First-principles data

Task: estimate the r2SCAN+rVV10 result for W2Nb3Si3C (space group P4/mmm, No. 123).
Answer: shear modulus 83 GPa and elastic modulus (E) 221 GPa

Task: estimate the r2SCAN meta-GGA result for GaZr2NS2 (space group P-3m1).
Answer: shear modulus 49 GPa and elastic modulus (E) 122 GPa

Task: estimate the r2SCAN meta-GGA result for SrPbAl4O14B4 (space group P-1, No. 2).
Answer: shear modulus 31 GPa and elastic modulus (E) 78 GPa

Task: estimate the r2SCAN meta-GGA result for Cu12Sb3AsS16 (space group Amm2, No. 38).
Answer: shear modulus 31 GPa and elastic modulus (E) 82 GPa

Task: estimate the r2SCAN meta-GGA result for RuSn2Sr4O10 (space group P21/c, No. 14).
Answer: shear modulus 65 GPa and elastic modulus (E) 171 GPa

Q: What does r2SCAN meta-GGA give for Zn41Hf4Sc18 (space group P3, No. 143)?
A: The shear modulus is 57 GPa and the elastic modulus (E) is 142 GPa.

Task: estimate the r2SCAN meta-GGA result for CaSiF6 (space group P63/m, No. 176).
Answer: shear modulus 17 GPa and elastic modulus (E) 40 GPa

Task: estimate the r2SCAN meta-GGA result for IrRhGe (space group Pnma, No. 62).
Answer: shear modulus 82 GPa and elastic modulus (E) 221 GPa

Q: What does r2SCAN meta-GGA give for Ti3Hf2RbC4O2 (space group P-3m1, No. 164)?
A: The shear modulus is 128 GPa and the elastic modulus (E) is 313 GPa.

Q: What does DFT (PBEsol) give for KGeTe2 (space group P-421c, No. 114)?
A: The shear modulus is 6 GPa and the elastic modulus (E) is 14 GPa.

Q: What does r2SCAN meta-GGA give for Ga5Cd5Zr16N8 (space group R3m, No. 160)?
A: The shear modulus is 81 GPa and the elastic modulus (E) is 203 GPa.

Task: estimate the r2SCAN meta-GGA result for Be2ZnS3 (space group Cmc21, No. 36).
Answer: shear modulus 55 GPa and elastic modulus (E) 137 GPa

Q: What does r2SCAN meta-GGA give for Cu11Hg4Ge5Te20 (space group I-42m)?
A: The shear modulus is 22 GPa and the elastic modulus (E) is 58 GPa.

Q: What does r2SCAN meta-GGA give for SrSi6N8 (space group Imm2, No. 44)?
A: The shear modulus is 109 GPa and the elastic modulus (E) is 268 GPa.

Q: What does r2SCAN meta-GGA give for 2H-MoTe2?
A: The shear modulus is 21 GPa and the elastic modulus (E) is 50 GPa.

Task: estimate the r2SCAN+D4 result for SbSeCl (space group P3m1, No. 156).
Answer: shear modulus 13 GPa and elastic modulus (E) 33 GPa